Calculated properties

When a F atom occupying an O lattice site (F_O) (6-fold site) in 12R-Ba4CeMn3O12 (substitution level 1/36) is calculated with DFT-PBEsol (remark: not the ground state), the net spin moment of the cell is 26 μB and the largest spin moment on one atom is 2.303 μB.

We ran AK13 on a N atom occupying an O lattice site (N_O) (next to 4 Er) in pyrochlore Er2Sn2O7 (substitution level 1/28) and found that its net spin moment of the cell is 25 μB and its largest spin moment on one atom is 2.894 μB.

When neutral antisite terbium on the ruthenium sublattice in TbRuGa<sub>3</sub> [Pm-3m, #221] (supercell size: 30 atoms) is calculated with DFT-HSE06, the net spin moment of the cell is 43.14 μB and the largest spin moment on one atom is 6.212 μB.

When neutral H in an interstitial position (H_i) in rhombohedral ScVCr2O6 [No. 146] (40 atoms per supercell) is calculated with r2SCAN+rVV10, the net spin moment of the cell is 15 μB and the largest spin moment on one atom is 2.515 μB.

We ran DFT-PBEsol on a Cl atom occupying a S lattice site (Cl_S) in tetragonal GdSF [No. 129] (substitution level 1/8) (remark: doubtful) and found that its net spin moment of the cell is 55.22 μB and its largest spin moment on one atom is 6.850 μB.

When a N atom occupying an O lattice site (N_O) (next to 1 Ga and 2 Ta) in orthorhombic GaTaO4 [No. 65] (substitution level 1/16) is calculated with r2SCAN+D3(BJ)-ATM, the net spin moment of the cell is 1 μB and the largest spin moment on one atom is 0.660 μB.

When neutral S on the Ge site (S_Ge) in monoclinic CuCrGeS4 [No. 12] (28 atoms per supercell) is calculated with DFT-r2SCAN, the net spin moment of the cell is 0.000 μB and the largest spin moment on one atom is 2.733 μB.

When a neutral P vacancy defect (Vac_P) in CrVO4-type AlPO4 (48 atoms per supercell) is calculated with DFT-PBEsol, the net spin moment of the cell is 5 μB and the largest spin moment on one atom is 1.183 μB.